First-principles data

Within hybrid DFT (HSE06), the V_Al (q = 0) defect (site 5 of 5) in monoclinic Al₅In₃P₆Sb₂ (Cm) (48 atoms per supercell) is found to have a DOS near EF (about ±0.4 eV) of 0.173 states/eV per atom.